Calculations on the etch step (*O)(*Si)(*SiCl)SiCl + HCl(g) → (*Si)(*SiCl)SiCl2···*OH (HCl adding across the Si-O back bond; O inserted in one of its back bonds) on chlorine-passivated Si(100)-2×1 surface with one chlorine atom on each dimer atom (periodic slab with a lateral area of 1.18 nm²) with HSE06-D3(BJ)//r²SCAN+rVV10 with a ωB97M-V cluster correction (remark: r2SCAN+rVV10 missed its lab check on barriers) yield an activation energy E_a with respect to the adsorbed reactant state of 1.31 eV, an E_TS (relative to separated reactants) of 1.17 eV, an E_a (reverse) of 0.03 eV and an overall energy barrier (largest rise from any state to a later one) of 1.31 eV.
Calculations on an O atom (of a hydroxyl; neighbours Zn at 1.97 Å (which has 4 O), Zn at 2.05 Å (4 O), In at 2.22 Å (5 O); H at 0.984 Å; 0.98 Å from the defect) at an O vacancy holding two H (charge +2; as one H on metal and a hydroxyl; the missing O was bonded to 3 Ga; nearest metals Ga at 1.6 Å, Ga at 2.1 Å, Ga at 2.7 Å, Ga at 2.9 Å and In at 3.4 Å) in amorphous InGaZnO4 (cooled at 3 K/ps) with LAK on r²SCAN geometries (remark: such values missed their lab check; a learned potential made the glass; includes a lasting rearrangement of the glass) yield a C_Q(¹⁷O) of -5.22 MHz and a quadrupolar asymmetry parameter η_Q of 0.19.